Simulation summary

Within GGA-PBEsol, Sn substituting for vanadium in Ta$_6$VRu (I4/mmm, #139) (1/4 substitution) is found to have a density of states within about 0.4 eV of the Fermi energy of 0.870 states/eV per atom.
Within GGA-PBEsol, L12 NbIr$_3$ is found to have a density of states within about 0.4 eV of the Fermi energy of 0.429 states/eV per atom.
Within r²SCAN, Zn substituting for Al (next to 12 Al) in AgCu$_2$Al$_4$ (R$\bar{3}$m, #166) (1/16 substitution) is found to have a density of states within about 0.4 eV of the Fermi energy of 0.258 states/eV per atom.
Within r2SCAN+SOC, CN5Ta5W (Pm, #6) is found to have a density of states within about 0.4 eV of the Fermi energy of 0.145 states/eV per atom.